Within r2SCAN+rVV10, triclinic C12H15N5O8 in P-1 is found to have an electron effective mass of 4.80 m0. Within r²SCAN, Li2TeO4 in P4122 is found to have an electron effective mass of 0.65 m0. Within r2SCAN+rVV10, monoclinic ordered Rb0.5Li0.5AgTe in C2/m is found to have an electron effective mass of 0.28 m0. Sr2ZnBr6 in P21/c was studied in r2SCAN+rVV10, where its electron effective mass equals 0.60 m0. Within r2SCAN+U, monoclinic Ti4O3F9 in C2 is found to have an electron effective mass of 2.40 m0. tetragonal ordered PbTe0.8Se0.2 in I4/mmm was studied in r2SCAN+rVV10, where its electron effective mass equals 0.26 m0. Within r²SCAN, orthorhombic LiNH2SO3 in Pca21 is found to have an electron effective mass of 0.59 m0. Within r²SCAN, tetragonal Cs3Ca2H7 in I4/mmm is found to have an electron effective mass of 0.73 m0. Within r²SCAN, trigonal MgZnPdF6 in P-31c is found to have an electron effective mass of 38.00 m0. Within r2SCAN+rVV10, trigonal Cs3CaPb2Cl9 in P-3m1 is found to have an electron effective mass of 0.73 m0. Within r2SCAN+rVV10, tetragonal Cs2PtI2Br4 in I4/mmm is found to have an electron effective mass of 0.43 m0. As2OS2 in P-1 was studied in r2SCAN+rVV10, where its electron effective mass equals 0.62 m0. Within r²SCAN, SrEuAg2Te2F2 in P4mm is found to have an electron effective mass of 0.26 m0. Within r2SCAN+U, trigonal Sr3NiGe2O8 in P-3m1 is found to have an electron effective mass of 5.60 m0. monoclinic BiSe2 in C2/m was studied in r2SCAN+rVV10, where its electron effective mass equals 0.30 m0. TlYSnBr6 in P-31c was studied in r2SCAN+rVV10, where its electron effective mass equals 1.70 m0. monoclinic Na2TbYSe4 in P2/m was studied in r2SCAN+rVV10, where its electron effective mass equals 0.51 m0. triclinic C8H9Cl2NO4 in P-1 was studied in r2SCAN+rVV10, where its electron effective mass equals 6.30 m0. Within r²SCAN, cubic InTaF6 in Fm-3m is found to have an electron effective mass of 11.00 m0. Within r2SCAN+rVV10, monoclinic La2AsN in P2/c is found to have an electron effective mass of 0.57 m0. Within r2SCAN+rVV10, BaSrCaBr6 in P-31c is found to have an electron effective mass of 0.39 m0. orthorhombic Ag2SnSeS2 in Cmc21 was studied in r2SCAN+rVV10, where its electron effective mass equals 0.11 m0. As measured, Sb2Se3 (Pnma) has an electron mass of 2.2 m_e. monoclinic Sb2Se3 in C2/m was studied in r2SCAN+rVV10, where its electron effective mass equals 0.20 m0. Within r²SCAN, zircon-type SmAsO4 is found to have an electron effective mass of 0.48 m0.